Relaxed structures from a DFT study of CHNH2 adsorbed on Al/Ru-terminated RuAl(110)

They can include metastable forms and reference structures, such as a clean host or a free molecule. Learned potentials proposed many of the starting structures, and made any amorphous part.

A slab (Al32CH3NRu32), relaxed in rev-vdW-DF2 with the first 32 atoms held:
69
Lattice="10.3674 0 0 -3.4558 9.7744 0 0 0 22.5" pbc="T T F"
Ru 0.864 1.222 6
Al 3.456 1.222 6
Ru 6.048 1.222 6
Al 8.639 1.222 6
Al 0 3.665 6
Ru 2.592 3.665 6
Al 5.184 3.665 6
Ru 7.776 3.665 6
Ru -0.864 6.109 6
Al 1.728 6.109 6
Ru 4.32 6.109 6
Al 6.912 6.109 6
Al -1.728 8.553 6
Ru 0.864 8.553 6
Al 3.456 8.553 6
Ru 6.048 8.553 6
Al 0 0 8.116
Ru 2.592 0 8.116
Al 5.184 0 8.116
Ru 7.776 0 8.116
Ru -0.864 2.444 8.116
Al 1.728 2.444 8.116
Ru 4.32 2.444 8.116
Al 6.912 2.444 8.116
Al -1.728 4.887 8.116
Ru 0.864 4.887 8.116
Al 3.456 4.887 8.116
Ru 6.048 4.887 8.116
Ru -2.592 7.331 8.116
Al 0 7.331 8.116
Ru 2.592 7.331 8.116
Al 5.184 7.331 8.116
Ru 0.864 1.223 10.206
Al 3.446 1.229 10.212
Ru 6.047 1.214 10.21
Al 8.654 1.234 10.181
Al -0.003 3.667 10.23
Ru 2.591 3.665 10.206
Al 5.176 3.664 10.207
Ru 7.771 3.666 10.203
Ru -0.865 6.113 10.203
Al 1.721 6.092 10.181
Ru 4.324 6.126 10.242
Al 6.915 6.107 10.2
Ru 6.033 8.543 10.241
Al -1.729 8.56 10.207
Ru 0.871 8.556 10.21
Al 3.456 8.552 10.252
Ru 2.573 0.015 12.305
Al 5.122 0.044 12.292
Al 6.887 2.428 12.338
Ru 9.462 2.39 12.311
Al 1.69 2.471 12.341
Ru 4.299 2.456 12.305
Ru 6.099 4.848 12.283
Al -1.675 4.85 12.34
Ru 0.901 4.944 12.311
Al 3.473 4.891 12.314
Ru -2.537 7.296 12.283
Al 0.007 7.36 12.338
Al 6.914 9.757 12.314
Ru 7.74 0.004 12.403
Al 5.271 7.269 12.41
Ru 2.576 7.363 12.404
C 3.66 8.409 13.804
N 4.809 7.597 14.359
H 3.049 8.841 14.619
H 4.489 6.798 14.923
H 5.456 8.165 14.922

A slab (Al32CH3NRu32), relaxed in rev-vdW-DF2 with the first 32 atoms held:
69
Lattice="10.3674 0 0 -3.4558 9.7744 0 0 0 22.5" pbc="T T F"
Ru 0.864 1.222 6
Al 3.456 1.222 6
Ru 6.048 1.222 6
Al 8.639 1.222 6
Al 0 3.665 6
Ru 2.592 3.665 6
Al 5.184 3.665 6
Ru 7.776 3.665 6
Ru -0.864 6.109 6
Al 1.728 6.109 6
Ru 4.32 6.109 6
Al 6.912 6.109 6
Al -1.728 8.553 6
Ru 0.864 8.553 6
Al 3.456 8.553 6
Ru 6.048 8.553 6
Al 0 0 8.116
Ru 2.592 0 8.116
Al 5.184 0 8.116
Ru 7.776 0 8.116
Ru -0.864 2.444 8.116
Al 1.728 2.444 8.116
Ru 4.32 2.444 8.116
Al 6.912 2.444 8.116
Al -1.728 4.887 8.116
Ru 0.864 4.887 8.116
Al 3.456 4.887 8.116
Ru 6.048 4.887 8.116
Ru -2.592 7.331 8.116
Al 0 7.331 8.116
Ru 2.592 7.331 8.116
Al 5.184 7.331 8.116
Ru 0.851 1.232 10.207
Al 3.444 1.224 10.202
Ru 6.049 1.221 10.208
Al 8.618 1.216 10.239
Al 0.006 3.677 10.228
Ru 2.597 3.665 10.21
Al 5.189 3.667 10.215
Ru 7.784 3.664 10.213
Ru -0.863 6.12 10.211
Al 1.721 6.1 10.178
Ru 4.31 6.109 10.204
Al 6.918 6.105 10.206
Ru 0.866 8.542 10.213
Al -1.733 8.562 10.213
Ru 6.037 8.56 10.208
Al 3.452 8.553 10.264
Al 5.225 7.285 12.243
Ru 2.56 0.034 12.297
Al 5.126 0.039 12.25
Ru -0.861 2.44 12.31
Ru 4.304 2.447 12.298
Al 6.912 2.433 12.336
Al 1.705 2.488 12.344
Al -1.672 4.882 12.348
Ru 6.085 4.879 12.303
Ru 0.933 4.97 12.308
Ru -2.58 7.322 12.297
Al -0.011 7.375 12.346
Al 6.891 9.762 12.338
Al 3.508 4.877 12.357
Ru 2.608 7.299 12.456
Ru 4.26 9.753 12.472
C 2.96 8.745 13.861
H 2.135 9.197 14.448
N 4.202 9.018 14.532
H 4.797 8.217 14.761
H 4.173 9.7 15.294

A slab (Al32CH3NRu32), relaxed in rev-vdW-DF2 with the first 32 atoms held:
69
Lattice="10.3674 0 0 -3.4558 9.7744 0 0 0 22.5" pbc="T T F"
Ru 0.864 1.222 6
Al 3.456 1.222 6
Ru 6.048 1.222 6
Al 8.639 1.222 6
Al 0 3.665 6
Ru 2.592 3.665 6
Al 5.184 3.665 6
Ru 7.776 3.665 6
Ru -0.864 6.109 6
Al 1.728 6.109 6
Ru 4.32 6.109 6
Al 6.912 6.109 6
Al -1.728 8.553 6
Ru 0.864 8.553 6
Al 3.456 8.553 6
Ru 6.048 8.553 6
Al 0 0 8.116
Ru 2.592 0 8.116
Al 5.184 0 8.116
Ru 7.776 0 8.116
Ru -0.864 2.444 8.116
Al 1.728 2.444 8.116
Ru 4.32 2.444 8.116
Al 6.912 2.444 8.116
Al -1.728 4.887 8.116
Ru 0.864 4.887 8.116
Al 3.456 4.887 8.116
Ru 6.048 4.887 8.116
Ru -2.592 7.331 8.116
Al 0 7.331 8.116
Ru 2.592 7.331 8.116
Al 5.184 7.331 8.116
Ru 0.845 1.238 10.213
Al 3.44 1.199 10.208
Ru 6.03 1.234 10.208
Al 8.619 1.193 10.2
Al 0.02 3.693 10.231
Ru 2.61 3.655 10.226
Al 5.202 3.688 10.214
Ru 7.797 3.652 10.213
Ru -0.879 6.124 10.225
Al 1.715 6.09 10.204
Ru 4.302 6.123 10.213
Al 6.896 6.086 10.208
Ru 0.883 8.54 10.214
Ru 6.065 8.54 10.208
Al -1.712 8.577 10.214
Al 3.473 8.576 10.205
Ru 2.592 0.012 12.325
Ru 7.775 0 12.328
Ru 4.313 2.434 12.276
Al 6.892 2.447 12.34
Ru 9.466 2.393 12.266
Al 1.702 2.453 12.342
Al -1.709 4.869 12.338
Al 3.462 4.892 12.347
Ru 6.06 4.893 12.325
Al 0 7.335 12.35
Ru 2.6 7.345 12.265
Al 5.179 7.33 12.337
Ru 7.767 7.323 12.276
Al -3.447 9.759 12.34
Al 1.728 9.772 12.338
Ru 0.869 4.89 12.471
C 0.8 4.786 14.447
H -0.363 3.157 14.867
H 1.341 5.543 15.039
N 0.188 3.926 15.26
H 0.24 3.998 16.275
